First-principles data

HSE06 run on SrAgScSe3 (space group P21/m) finished: high-frequency dielectric constant ε_∞ = 6.79, refraction index = 2.61, optical anisotropy Δn = 0.199, reflectance in the transparent region below the gap = 0.198, optical polarizability = 23.1 Å³ per formula unit